Computed values

Compound; Space group; Theory; Result
Zr4CoNi; I422, #97; HSE; N(E) within ~0.4 eV of EF 0.871 states/eV per atom
Zn3PbSe4; Pm-3m, #221; GGA-PBEsol; "N(E) within ~0.4 eV of EF 0.175 states/eV per atom; Hill-averaged shear modulus GH 31.95 GPa; E_VRH 83.11 GPa; Γ-point frequency of the computational cell's topmost phonon branch 197.1 cm-1; νH 0.301; speed of sound (longitudinal, polycrystalline) 3.973 km/s"